Calculated properties

At the r2SCAN meta-GGA level, As5Co5Nb4 in I-4 shows a single-crystal elastic constant C16 of -1.9 GPa.
According to r²SCAN+rVV10, C14H14CoN8O2 in P2_1/c has a single-crystal elastic constant C11 of 20.2 GPa, a single-crystal elastic constant C12 of 11.0 GPa, a single-crystal elastic constant C13 of 10.7 GPa, a single-crystal elastic constant C22 of 42.1 GPa, a single-crystal elastic constant C23 of 18.3 GPa and a single-crystal elastic constant C33 of 21.0 GPa.